Computed values

unmodified HfO$_2$(-111) in the monoclinic phase, ordered monolayer of the thiol C18H38S (R-SH → RS* + H*, R = octadecyl, H* on a surface anion), grafting density 4.58 molecules/nm², 2 per simulation cell; rev-vdW-DF2 (remark: protons moved, so the layer isn't quite the equation's product); no. of gauche bonds in tails: 0 per cell; number of adsorbate–surface bonds averaged over the molecules: 1 per molecule; mean d(S_mol–Hf_surf): 2.76 angstrom